With LAK on r2SCAN geometries, we obtain for an In atom (bonded to 5 O; 3.60 Å from the defect) at an O vacancy holding one H (charge +1; as H on metal; the missing O was bonded to 3 Ga; nearest metals Ga at 1.7 Å, Ga at 1.9 Å, Ga at 2.2 Å, In at 3.2 Å and Ga at 3.7 Å) in amorphous InGaO_x (In/Ga = 1/2) (remark: such values missed their lab check, which had only other elements; a learned potential made the glass; includes a lasting rearrangement of the glass) a ¹¹⁵In quadrupole coupling C_Q (eQV_zz/h) of 302 MHz.